[PBEsol] NbTa5C6 in P-3m1: V/N = 11.0 Å³/atom
[HISS] Sr₂YLaIr in P4/mmm: lowest optical-branch frequency at the BZ center (negative for an imaginary mode) = 49.76 1/cm
[optB88-vdW] TeSe₂ in C2/m, uniaxial strain ∥ [001]: +2%, transverse dimensions constant: calculated energy band gap = 0.24 eV
[PET-OMAD-S (machine-learned potential)] LaInAlGe₂ in P3m1: K0 = 63 GPa
[PET-OMat-S (machine-learned potential)] BaZrF₆ in Cmme (remark: without LO-TO splitting): highest Γ-point phonon frequency = 538 1/cm
[r²SCAN] HfZn₃Ga₃ in R3̄m, in the unit cell of VZn₃Ga₃: DOS within ~0.2 eV of EF = 0.254 states/eV per atom
[AM05] NaLiZnS₂ in P3m1: V/N = 18.3 Å³/atom
[HSE06] Sr₂MnSnO₆ in I4/m, in the unit cell of Sr₂TiSnO₆ (remark: without LO-TO splitting): highest Γ-point phonon frequency = 748 1/cm
[r²SCAN] cubic MgSiO₃ perovskite: calculated direct band gap = 5.061 eV; vs lab value: MgSiO3 (enstatite, Pbca): band gap = 8.8 eV (300 K, normal-incidence specular reflectance)
[r²SCAN] Pt₂Ag₃Au₃ in Fmmm: average distance between Au and its 12 nearest neighbours = 2.872 Å
[mBJ] orthorhombic FeS₂, ε_biax = +1.5% in the (001) plane: calculated energy band gap = 1.80 eV
[RPA@PBEsol] Ni₃Cu₂Pt in C2/m (remark: doubtful: it includes the strain energy of another functional's geometry): ΔHf = -0.05 eV atom⁻¹
[M06-SX] Pb₂ZnSSe₂ in P3m1: calculated direct band gap = 1.827 eV
[PET-OMat-S (machine-learned potential)] In₂NAs in P3m1: V/N = 22.3 Å³/atom
[QSGW] 1T-HfS₂ in P3̄m1, ε_biax = -0.75% in the (0001) plane: calculated direct band gap = 3.201 eV
[PBE0] LiCaBi in P6₃mc: calculated energy band gap = 1.96 eV
[r2SCAN0] Zr₂N₂O in I4/mmm: calculated energy band gap = 3.77 eV
[r2SCANh] SiSn in P6₃mc, ε_biax = -2% in the (0001) plane: calculated energy band gap = 1.01 eV
[DSH+SOC] LaSi2NbO8 in I-4: calculated direct band gap = 4.933 eV
[HSE06] MgIr2Sn2 in P-3m1 (remark: without LO-TO splitting): highest Γ-point phonon frequency = 303 1/cm
[PBEsol+SOC] MgCrF6 in R-3: DOS within ~0.2 eV of EF = 0.866 states/eV per atom, max. atomic spin moment ms = 1.899 μ_B, largest magnitude of the atomic orbital moment μL = 0.108 μ_B
[HSE12s+SOC] ZrMo2C in P63/mmc: V/N = 14.7 Å³/atom
[r²SCAN] V₂WC₂ in R3m: ρph(300 K) in the ab plane = 34.56 μΩ-cm, phonon-limited electrical resistivity ρc at 300 K = 25.56 μΩ-cm, electron-phonon coupling parameter = 0.889, electron mean free path at 300 K = 2.554 nm
[optB88-vdW] BaLaNiO₄ in I4mm (remark: doubtful: it includes the strain energy of another functional's geometry): ΔHf = -2.65 eV atom⁻¹